[DFT (PBEsol)] single Pd adatom at an A step (with a square microfacet) of Pt(111) (remark: the same calculation in r2SCAN+rVV10 missed its lab check on metal adatoms): atomic adsorption energy at the ascending step edge, relative to the free atom (negative if bound) = -4.443 eV
[RPBE] single Fe adatom at an A step (with a square microfacet) of Ir(111) (remark: the same calculation in r2SCAN+rVV10 missed its lab check on metal adatoms): atomic adsorption energy at the ascending step edge, relative to the free atom (negative if bound) = -4.865 eV
[DFT (PBEsol)] single Zn adatom at a close-packed step of W(110) (remark: the same calculation in r2SCAN+rVV10 missed its lab check on metal adatoms): atomic adsorption energy at the ascending step edge, relative to the free atom (negative if bound) = -2.419 eV
[DFT (PBEsol)] a single Al adatom at a B step (with a triangular microfacet), with Mn in every second site of its edge, of Al(111) (remark: the same calculation in r2SCAN+rVV10 missed its lab check on metal adatoms; the added element's arrangement is assumed): atomic adsorption energy at the ascending step edge, relative to the free atom (negative if bound) = -3.784 eV
[r2SCAN+rVV10] isolated Ni adatom at the B-type step (triangular microfacet) on Hf(0001) (remark: this method missed its lab check on metal adatoms; the slab's magnetism may be an artefact): atomic adsorption energy at the ascending step edge, relative to the free atom (negative if bound) = -5.421 eV
[RPBE] single Cu adatom at a close-packed step of V(110) (remark: the same calculation in r2SCAN+rVV10 missed its lab check on metal adatoms; the program warned about an electronic state): atomic adsorption energy at the ascending step edge, relative to the free atom (negative if bound) = -3.397 eV